Simulation summary

When cubic barium titanium oxide [Pm-3m, No. 221] (4 GPa) is calculated with PBE, the a-axis lattice constant is 4.002 angstrom, the ρ is 6.043 g/cc, the average nearest-neighbor distance ⟨d_NN⟩ is 2.167 angstrom and the d_min(Ti–any atom) is 2.001 angstrom. As measured, BaTiO3 (cubic perovskite, Pm-3m) at ambient pressure has a density of 6 g/cm³. As measured, BaTiO3 (perovskite, Pm-3m) at ambient pressure has a = 4.012 Å. We ran PBEsol on ZrTiSe4 [I-4m2] (+1.5% uniaxial strain along [100]) and found that its unit-cell edge length c is 10.45 angstrom, its ρ is 5.317 g/cc, its average nearest-neighbor distance ⟨d_NN⟩ is 2.559 angstrom, its minimum first-shell distance around Ti is 2.515 angstrom, its longest center-to-vertex distance in the Ti coordination polyhedron is 2.629 angstrom and its mean lateral strain ε_lat is -0.256 %.